Calculations on MgCrP2O7 (space group C2) with r²SCAN+U (remark: the magnetic order is undecided) yield a highest magnetic moment on any atom of 3.21 μB, a saturation magnetization of 0.00 T and an energetic preference for ferromagnetism over the lowest-lying alternative ordering of 0.0 meV per magnetic atom.
Calculations on sodium strontium bromide (NaSrBr<sub>3</sub>) (space group R3c) (temperature: 300) with Boltzmann equation in r²SCAN yield a r2SCAN Boltzmann-equation mean phonon linewidth relative to frequency at 300 K of 5.80 %.